RPBE on rescaled r2SCAN geometries gives interstitial chlorine (Cl_i) diffusion in Ni2Al3 in P-3m1 (remark: not checked against measurements; the lowest interstitial has a host atom off its site, which may take a high barrier to reach; in the undisturbed crystal it would dissolve less, bind to vacancies much more strongly and perhaps move faster; one hop wasn't confirmed by a DFT saddle, so a barrier may be higher; reaching this path from the most stable site may cost more) a migration barrier for diffusion within the (001) plane (without zero-point energy) of 0.99 eV and a migration barrier for diffusion within the (001) plane (with zero-point energy from r2SCAN) of 0.98 eV.

rev-vdW-DF2 gives atomic O on the stepped Ru(10-15) surface (the most weakly bound atom of an adsorbed layer of 14.8 O atoms/nm² (15 per cell), with the others left on the surface, most stable site) a height of O above the clean surface's top atoms of 0.78 Å, a distance from O to the nearest Ru of 1.95 Å, a distance from O to the nearest other O of the layer of 2.71 Å and a Bader charge of O of -0.70 e.

r2SCAN+rVV10 gives a single-layer NbOI2 sheet with the NbOI2-type lattice (at -1% biaxial strain, relaxed from a polar start) (remark: this method missed its lab check) a polar displacement of the metals along the metal-oxygen chain axis of 0.048 Å.

ωB97M-V//ωB97X-D3(BJ) gives the gas-phase ligand exchange Rh(acac)(cod) + SiCl4 → Rh(cod)Cl + SiCl3OC(CH3)(CHC(CH3)(O)) (acac: acetylacetonate, cod: 1,5-cyclooctadiene) (remark: not checked against measurements) a reaction enthalpy at 298 K of 70.6 kJ/mol, a Gibbs energy of reaction at 100 °C and 1 bar of 58.6 kJ/mol, a Gibbs energy of reaction at 200 °C and 1 bar of 55.6 kJ/mol, a Gibbs energy of reaction at 300 °C and 1 bar of 52.6 kJ/mol and a Gibbs energy of reaction at 400 °C and 1 bar of 49.6 kJ/mol.

ωB97M-V//r2SCAN+rVV10 gives B2H6 on GaN(0001) terminated by a 3:1 mix of NH2 and NH3 on the top Ga atoms (coverage 0.95 per nm², intact) (remark: not checked against measurements; the slab has an unscreened polarization field) an adsorption energy (negative if bound) of -0.28 eV.

HSE06 gives the aluminum vacancy complexed with a hafnium substitutional on aluminum in wurtzite AlN in P6_3mc (charge -1, spin 1/2, about C1 symmetry, nucleus: Al with 4 N at 1.87 to 1.89 Å, 1.89 Å from the atom with the most spin) (remark: the isotropic part lacks core polarization) a principal ²⁷Al hyperfine value (smallest in size) of -23.3 MHz, a principal ²⁷Al hyperfine value (middle in size) of -26.8 MHz and a principal ²⁷Al hyperfine value (largest in size) of -27.3 MHz.

RPBE//rev-vdW-DF2 predicts that the reaction Si3H8* → SiH3SiH2SiH2* + H* on Si-terminated IrSi(011) (axes b < a < c) precovered with 7.6 Si per nm² (1.57 nm² cell) (remark: not checked against measurements) has a reaction energy (each species adsorbed separately) of -0.91 eV.

RPBE predicts that intergranular diffusion of Cl along the Σ5 (001) twist grain boundary of fcc Ir (remark: the same calculation in r2SCAN missed its lab check) has an activation energy including any defect formation (along [310]) of 2.25 eV and an activation energy including any defect formation (along [-130]) of 2.25 eV.

r2SCAN molecular dynamics predicts that one impact of a neutral 25 eV Ar atom on bare anatase TiO2(101) (incident along the normal, aimed at a point 0.1 Å from the highest Ti atom, on a line that passes 1.58 Å from O at the top and 0.10 Å from Ti 0.9 Å below the top, slab at 0 K, at the moment of the greatest force on the projectile) (remark: one trajectory, not a mean) has a force on the projectile of 50.7 eV/Å, a distance from the projectile to the nearest Ti atom of 1.55 Å, a depth of the projectile (below the host's highest atom, negative above it) of -0.56 Å and a kinetic energy of the projectile of 4.68 eV.

binary-encounter-Bethe (BEB) theory on G0W0 levels//ωB97X-D3(BJ) gives gaseous SnCl(OEt) (name: chloro(ethoxo)tin) (remark: not checked against measurements) an electron-impact ionization rate coefficient (Maxwellian electrons, kT = 2 eV) of 4e-16 m³/s, an electron-impact ionization rate coefficient (Maxwellian electrons, kT = 3 eV) of 3.4e-15 m³/s, an electron-impact ionization rate coefficient (Maxwellian electrons, kT = 5 eV) of 2.2e-14 m³/s and an electron-impact ionization rate coefficient (Maxwellian electrons, kT = 10 eV) of 1.1e-13 m³/s.

r2SCAN+rVV10//rev-vdW-DF2 predicts that the reaction Ta((CH3)3CN)(N(CH3)2)2(NH)* → Ta((CH3)3CN)(N(CH3)2)(NH)* + N(CH3)2* on N-terminated ε-TaN(10-11) (remark: this method puts whole depositions too far uphill) has a reaction energy (each species adsorbed separately) of -1.35 eV.

r2SCAN+rVV10 predicts that the etch step (*O)2SiF2 + HF(g) → (*O)SiF3 + *OH (HF breaking the Si-O back bond; once the site has reacted with 1 HF) on amorphous SiO2 with 1.4 free OH per nm² (at the Si that starts bonded to F at 1.58, F at 1.58, O at 1.59 and O at 1.61 Å, whose 1.59 Å bond breaks, 1.45 nm² cell) (remark: this method missed its lab check on barriers; one patch of a glass that a learned potential made; one site of one small amorphous model; the surface is metastable, as it has a lower form) has an activation barrier (from the adsorbed state) of 0.99 eV, a transition-state energy (relative to the separated reactants) of 0.43 eV and an overall barrier (largest rise from any state to a later one) of 0.99 eV.